DFT results

Task: estimate the r²SCAN+rVV10 result for BiSnNa2 (space group P4/mmm).
Answer: compression modulus 33 GPa